[DFT-r2SCAN] zinc-blende indium(III) arsenide in F-43m, fluorine at the arsenic position (F_As), defect charge +2, F relaxes away from the ideal site (remark: the host's gap nearly or wholly closes in this functional; rough, as a distortion around the defect is nearly unstable): longitudinal force constant between F and each of the 2 nearest In atoms neighboring it or its starting site = 2.8 eV/Å², radial force constant for the 3rd to 4th shortest F–In contacts (counting In atoms neighbouring F or its unrelaxed site) = -0.4 eV/Å²